{"compound": "Zr2Co", "space_group": "I4/mcm, tetragonal", "method": "r2SCAN+D4", "Zr spin moment [μB]": 0.00, "Co spin moment [μB]": 0.84}
{"compound": "C15 ZrZn2", "space_group": "Fd-3m", "method": "BEEF-vdW", "Zr spin moment [μB]": 0.56}